According to r²SCAN, ScCoRuSn [F-43m] has a nearest neighbours (Co–Sn) of 2.72 Å, a nearest neighbours (Sc–Co) of 2.72 Å and a nearest neighbours (Sc–Ru) of 2.72 Å.
At the r2SCAN+U level, monoclinic MgMn3TiO8 [C2/m] shows a Neel temperature of 46 K, a mean field temperature of 99 K, a Curie Weiss temperature of -21 K, a magnon bandwidth of 37 meV, a fastest magnon speed of 2.7 km/s and a slowest magnon speed of 1.5 km/s.
At the r²SCAN level, tetragonal Nb4MoMn5 [P4/mmm] shows a net magnetic moment of 0.3 μB/atom.
According to HSE, monoclinic KFeB4O6F3 [P21/c] has a sizes of the largest moments within atomic spheres (Fe) of 3.51 μB.
According to r²SCAN, tetragonal Co5SiB2 [I4/mcm] has a magnetisation of 0.86 T and a spin polarisation at Fermi level of -3 %.
At the r2SCAN+rVV10 level, monoclinic C2H8Co2O8P2 [P21/c] shows a bulk modulus of 53 GPa.
At the r²SCAN level, tetragonal Ca2TiGeO6 [P4/mmm] shows an electron mass (in the ab plane) of 5.6 m_e and an electron mass (along c) of 0.78 m_e.
At the r²SCAN level, Sc4Se5S [C2/m] shows a mean Bader charge (Sc) of 1.81 e, a mean Bader charge (Se) of -1.16 e and a mean Bader charge (S) of -1.42 e.
According to r²SCAN, orthorhombic Hf2Zn2Ga [Cmmm] has a formation energy of -0.3 eV/atom.
According to r²SCAN, tetragonal YIn2Sn [P4/mmm] has a nearest neighbours (In–In) of 3.22 Å and a nearest neighbours (Y–Sn) of 3.22 Å.
According to r2SCAN+U+rVV10 shifted to the HSE06 gap, dittmarite-type NH4NiPO4·H2O has an onset of direct absorption at 1 per μm of 5.66 eV, a calculated onset above band gap of 0.02 eV, an onset of direct absorption at 10 per μm of 6.10 eV, a direct absorption at 589 nm of 0.00 per μm and an efficiency of an ideal solar cell 0.5 μm thick by direct absorption of 0.0 %.
At the r2SCAN+rVV10 level, La6Ru2PdBr3 [C2/m] shows a plasma frequency of 2.35 eV, a rms Fermi velocity of 4.08 ×10⁵ m/s, a resistivity times mean free path of 38.5 ×10⁻¹⁶ Ω m², a lowest plasma frequency of 0.78 eV, a highest plasma frequency of 3.16 eV and a resistivity times mean free path along best axis of 21.8 ×10⁻¹⁶ Ω m².
At the HSE level, trigonal Ba3ZnRu2O9 [P-3m1] shows a calculated band gap of 2.5 eV.
At the r²SCAN level, tetragonal Zr2VAlN [P4/mmm] shows a quadrupole coupling size (V) of 13.6 MHz, a highest NQR line (V) of 2.92 MHz, a field gradient Vzz (Al) of -0.53 ×10²¹ V/m², a field gradient's asymmetry (Al) of 0.00, a quadrupole coupling size (Al) of 1.87 MHz and a highest NQR line (Al) of 0.560 MHz.
At the r2SCAN+rVV10 level, monoclinic SrIn2NpCl8 [P2/m] shows a quadrupole coupling size (In) of 21.1 MHz and a highest NQR line (In) of 3.50 MHz.
At the r²SCAN level, monoclinic SrIrF6 [C2/m] shows a mean Bader charge (Sr) of 1.78 e, a mean Bader charge (Ir) of 2.16 e and a mean Bader charge (F) of -0.66 e.
According to r²SCAN, tetragonal TiPd12Sn3 [P4/mmm] has a nearest neighbours (Pd–Pd) of 2.73 Å, a nearest neighbours (Ti–Pd) of 2.73 Å and a nearest neighbours (Pd–Sn) of 2.81 Å.
According to r2SCAN+U, cubic Gd2V2O7 [Fd-3m] has a mean spins with what they induce (Gd) of 7 μB and a mean spins with what they induce (V) of 1 μB.
At the r2SCAN+U level, triclinic SrMgV(PO4)2 [P-1] shows a mean Bader charge (Sr) of 1.71 e, a mean Bader charge (Mg) of 1.78 e, a mean Bader charge (V) of 1.55 e, a mean Bader charge (P) of 3.87 e and a mean Bader charge (O) of -1.60 e.
At the r²SCAN level, Y4Ga2C [I4/mmm] shows a formation energy of -0.6 eV/atom.
At the r²SCAN level, tetragonal La2IrAgC [P4/mmm] shows a colour CIELAB (L*) of 75, a colour CIELAB (a*) of 4, a colour CIELAB (b*) of 0.00 and a colour CIELAB (C*) of 4.
At the r²SCAN level, hexagonal GdAu2Zn3 [P6/mmm] shows an electrons per atom (filled shells, Zn 3d) of 10 and a band centre from the Fermi level (filled shells, Zn 3d) of -7.64 eV.
According to r2SCAN+rVV10, Rb2PtBr2Cl4 [I4/mmm] has a distance to the next valence band of 0.00 eV.
At the r²SCAN level, Ba5Ag3 [I4/mcm] shows a formation energy of -0.2 eV/atom.